We ran DFT-LDA on the (11-20) S1 Sc2 Si1 surface [No. 166] (5.5 Å thick) and found that its work function φ is 4.08 eV.

When intermetallic Mn8V3FeAl4 [No. 221] is calculated with r2SCAN meta-GGA (remark: doubtful), the mean atomic volume is 13.6 Å³ per atom.